According to r2SCAN+rVV10, SnSb4Se7 in #164 has a mean Bader charge (Sn) of 0.93 e, a mean Bader charge (Sb) of 0.98 e and a mean Bader charge (Se) of -0.69 e.
At the r²SCAN level, TiRhBa2O6 in #225 shows a colour CIELAB (L*) of 54, a colour CIELAB (a*) of 3, a colour CIELAB (b*) of -8 and a colour CIELAB (C*) of 9.
At the r²SCAN level, K6Ge2O7 in #14 shows an electrons per atom (filled shells, O 2p) of 5.2 and a band centre from the valence band top (filled shells, O 2p) of -1.19 eV.
At the r²SCAN level, CsAgRu2O8 in R-3 shows an electrons per atom (filled shells, O 2p) of 4.7 and a band centre from the Fermi level (filled shells, O 2p) of -4.42 eV.